DFT results

compound  symmetry  system  theory  E(ε) − E(0) [meV atom⁻¹]  mean in-plane stress σ_∥ (positive = tensile) [GPa]
Ga2BAs3  #156  (0001) biaxial strain, ε = +2%  r2SCAN  8.848  3.495